Computed values

| Formula | Symmetry | expt. | Method | Remark | Result |
|---|---|---|---|---|---|
| Hg0.5625Cd0.4375Te/Hg0.625Cd0.375Te on CdTe(001) | - | - | HSE06 + SOC | - | ΔE_c (second layer relative to the first layer) -0.0757 eV; ΔE_v (first layer relative to the second layer) -0.0302 eV; calculated band gap of the first layer 0.315 eV; calculated band gap of the second layer 0.210 eV |
| cubic CdTe(110)/antiperovskite Na3OCl(100) heterojunction | - | - | r2SCAN+rVV10 with HSE06 band edges | - | ΔE_v (film relative to the substrate) 1.26 eV; ΔE_c (film relative to the substrate) -1.11 eV |
| Cmcm ScGe(010) on R3m BaTiO3(11-20) | - | - | r2SCAN+rVV10 with HSE06 band edges | this method failed a lab check: a barrier's change between two metals on one substrate | electron barrier height 0.237 eV; hole barrier height 3.43 eV |
| interface between Ni(111) and rock salt-type CaO(110) | - | - | r2SCAN+rVV10 with HSE06 band edges | - | electron barrier height 2.37 eV |
| orthorhombic Al4CO4(110)/rhombohedral ZnTiO3(0001) heterojunction | - | - | r2SCAN+rVV10 with HSE06 band edges | - | ΔE_v (film relative to the substrate) 0.923 eV; ΔE_c (film relative to the substrate) 1.37 eV |
| rhombohedral MoS2(0001)/rhombohedral AgScO2(0001) heterojunction | - | - | r2SCAN+rVV10 with HSE06 band edges | - | ΔE_v (film relative to the substrate) -0.496 eV; ΔE_c (film relative to the substrate) -2.61 eV |
| tetragonal HfO2(101)/cubic C(110) heterojunction, fit 2 | - | the interface of C with HfO2: valence band offset = 2.6 eV (C's edge is the higher, 120 C ALD film on H-terminated diamond), conduction band offset = 2.7 eV (in size, 120 C ALD film on H-terminated diamond) | r2SCAN+rVV10 with HSE06 band edges | - | ΔE_v (film relative to the substrate) -1.36 eV; ΔE_c (film relative to the substrate) -0.359 eV |
| a-HfO2 covered by AuSr | - | - | r2SCAN with HSE06 band edges | a learned potential made the glass; doubtful | hole barrier height 4.52 eV |
| bcc Nb(110)/tetragonal BaTe3(100) Schottky contact | - | - | r2SCAN+rVV10 with HSE06 band edges | this method failed a lab check: a barrier's change between two metals on one substrate | electron barrier height 1.06 eV; hole barrier height 0.318 eV |
| ML GeS supported on HfTe2 | - | - | r2SCAN+rVV10 | - | unrelaxed work of separation W_sep 0.290 J/m^2; equilibrium interlayer distance d_eq 3.34 Å; contact work function 4.84 eV; shift of the vacuum level caused by the 2D overlayer 0.0325 eV |
| YSc3O6 | Ia-3, no. 206 | - | DFT (r2SCAN) | - | shear modulus 79 GPa; modulus of elasticity 207 GPa |
| hexagonal Sr(0001) deposited on β-Mo2N(001), fit 3 | - | - | r2SCAN+rVV10 | - | ideal work of separation (W_sep) 1.76 J/m^2; shortest interfacial contact distance 2.61 Å; ΔΦ (film relative to the substrate) -0.869 eV |
| β-ThCl4(101)/hexagonal CaIn2P2(0001) heterojunction | - | - | r2SCAN+rVV10 with HSE06 band edges | - | ΔE_v (film relative to the substrate) -4.04 eV; ΔE_c (film relative to the substrate) -0.0981 eV |
| orthorhombic Nb2B3(010) deposited on zircon-type HfSiO4(100) | - | - | r2SCAN+rVV10 | this method failed a lab check: work of separation | ideal work of separation (W_sep) 1.61 J/m^2 |
| Im-3m Nb(110) on Pnma LaYO3(100) | - | - | r2SCAN+rVV10 | - | shortest interfacial contact distance 2.01 Å; potential step due to the interface dipole 2.16 eV |
| V(110) on SrO(001) (rock salt structure) | - | - | r2SCAN+rVV10 | this method failed a lab check: a work of adhesion's change between two substrates | separation work 1.16 J/m^2; min(W_sep, 2γ_metal) 1.16 J/m^2; θ_c 127 degrees |
| trigonal CuScS2(11-20)/hexagonal CdS(10-10) heterojunction | - | - | r2SCAN+rVV10 with HSE06 band edges | - | ΔE_v (film relative to the substrate) 0.857 eV; ΔE_c (film relative to the substrate) 0.515 eV |
| perovskite SrHfS3 | Pnma | - | DFT (r2SCAN) | - | calculated bandgap energy 1.8 eV |
| GeI2/PdS2 vdW heterojunction | - | - | r2SCAN+rVV10 with HSE06 band edges | this method failed a lab check: barrier for holes | ΔE_v (bottom layer relative to the top layer) 0.0795 eV |
| cubic NaBr(110)/cubic CdSe(110) heterojunction, fit 3 | - | - | r2SCAN+rVV10 with HSE06 band edges | - | ΔE_v (film relative to the substrate) -1.65 eV; ΔE_c (film relative to the substrate) 2.29 eV |
| orthorhombic V2B3(111) deposited on monoclinic ZrO2(110) | - | - | r2SCAN+rVV10 | - | shortest interfacial contact distance 1.47 Å; potential step due to the interface dipole 1.45 eV |
| F-43m AlSb(110) on Ibam Ba2ZnSb2(010) | - | - | r2SCAN+rVV10 with HSE06 band edges | - | ΔE_v (film relative to the substrate) -0.470 eV; ΔE_c (film relative to the substrate) 0.469 eV |
| I4/mmm Na2HgO2(110) on I-42d CuInS2(110) | - | - | r2SCAN+rVV10 with HSE06 band edges | - | ΔE_v (film relative to the substrate) -1.86 eV; ΔE_c (film relative to the substrate) -0.258 eV |
| cubic BAs(110)/rock-salt TbN(100) heterojunction | - | - | r2SCAN+rVV10 with HSE06 band edges | 4f levels left out | ΔE_v (film relative to the substrate) -0.644 eV; ΔE_c (film relative to the substrate) 0.381 eV |
| Pt(001) on CaF2(111) (fluorite structure) | - | - | r2SCAN+rVV10 | - | interlayer distance at the interface 2.43 Å |
| Cc Ga2Se3(010) on I-42d CuGaSe2(110) | - | - | r2SCAN+rVV10 with HSE06 band edges | - | ΔE_v (film relative to the substrate) -0.675 eV; ΔE_c (film relative to the substrate) 0.0173 eV |
| orthorhombic Gd3NbO7(010)/α-CdP2(100) heterojunction | - | - | r2SCAN+rVV10 with HSE06 band edges | 4f levels left out | ΔE_v (film relative to the substrate) -1.78 eV; ΔE_c (film relative to the substrate) 0.359 eV |
| cubic Sr3SnO(100) deposited on orthorhombic NiSi(001) | - | - | r2SCAN+rVV10 | - | ideal work of separation (W_sep) 2.05 J/m^2; shortest interfacial contact distance 2.55 Å; ΔΦ (film relative to the substrate) -1.17 eV |
| tetragonal CrO2(110) deposited on orthorhombic Zn2SnO4(001) [spinel (100)] | - | - | r2SCAN+rVV10 | this method failed a lab check: work of separation | ideal work of separation (W_sep) 0.877 J/m^2 |
| SiC(110) (F-43m) deposited on c-BN(110) | - | - | r2SCAN+rVV10 | - | ideal work of separation (W_sep) 1.83 J/m^2; shortest interfacial contact distance 1.62 Å; potential step due to the interface dipole -0.0892 eV |
| tetragonal CuInS2(110) deposited on cubic TiPtSn(110) | - | - | r2SCAN+rVV10 | - | ideal work of separation (W_sep) 1.84 J/m^2; shortest interfacial contact distance 2.27 Å; potential step due to the interface dipole 0.359 eV |
| MAX-phase Ti2AlN(0001) deposited on fcc Al(111) | - | - | r2SCAN+rVV10 | - | ideal work of separation (W_sep) 3.95 J/m^2; shortest interfacial contact distance 2.59 Å; ΔΦ (film relative to the substrate) 0.751 eV |